First-principles data

compound & symmetry & method & lowest direct band-to-band transition energy minus band gap in DD-r2SCANH [eV] \\
\hline
SrCaTe2O6 & P-1 & DD-r²SCANH with spin-orbit coupling & 0.00 \\
CsTa(PO4)2 & P2_1/m & DD-r²SCANH with spin-orbit coupling & 0.07 \\